According to r2SCAN ΔSCF on r2SCAN+rVV10 geometries, an F atom (bonded to Mo; accepting an H bond from O; one of 4 alike) of intact adsorbed MoF6 on hydroxyl-covered hexagonal La₂O₃(0001) bearing 10.0 OH groups per square nanometer (θ = 0.83 nm⁻²) (remark: not checked against measurements; one of several forms of this termination; the surface is metastable, as it has a lower form; a bond of the surface opens) has a F 1s BE shift, initial-state part (reference: F bonded to Mo in gas-phase MoF₆) of -3.31 eV.